{"compound": "KScGeBr6", "space_group": "P-31c, no. 163", "method": "r²SCAN+rVV10", "energy separation between the two highest valence bands [eV]": 0.00}
{"compound": "Rb7Fe2O8", "space_group": "P21/c, no. 14", "method": "r²SCAN+U", "effective DOS N_v (T = 300 K) [per cm³]": 6.5e+20, "VB1–VB2 splitting in the spin channel of the VBM [eV]": 0.00, "absolute VBM↑–VBM↓ separation [eV]": 0.71}
{"compound": "CsK2CdCl5", "space_group": "Immm, no. 71", "method": "r²SCAN+rVV10 shifted to the HSE06 gap", "photon energy hν at the 1 per micron onset of direct absorption [eV]": 5.40, "theoretical blueshift of the absorption onset from the bandgap [eV]": 0.30, "photon energy hν at the 10 per micron onset of direct absorption [eV]": 6.05, "direct absorption coefficient at 589 nm [per μm]": 0.00, "ideal PCE at 0.5 μm absorber thickness (direct transitions only) [%]": 0.0}
{"compound": "LiFeV(P2O7)2", "space_group": "P1, no. 1", "method": "r²SCAN+U", "net spin moment [μB/atom]": 0.29}
{"compound": "Ta2NbC3", "space_group": "Immm, no. 71", "method": "DFT-r2SCAN", "spectral reflectance R(λ) at 450 nm [%]": 31, "spectral reflectance R(λ) at 550 nm [%]": 52, "spectral reflectance R(λ) at 633 nm [%]": 61, "spectral reflectance R(λ) at 650 nm [%]": 64}
{"compound": "NbPd4Ge", "space_group": "C2/c, no. 15", "method": "DFT-r2SCAN", "spectral reflectance R(λ) at 450 nm [%]": 54, "spectral reflectance R(λ) at 550 nm [%]": 56, "spectral reflectance R(λ) at 633 nm [%]": 55, "spectral reflectance R(λ) at 650 nm [%]": 55}
{"compound": "K4Ru2OBr10", "space_group": "I4/mmm, no. 139", "method": "r²SCAN+rVV10", "m_e* [m₀]": 17.00}
{"compound": "La2CuAl7", "space_group": "P-4m2, no. 115", "method": "DFT-r2SCAN", "d_NN(Al–Al) [Å]": 2.56, "NN Cu–Al separation [Å]": 2.56, "NN La–Al separation [Å]": 3.30}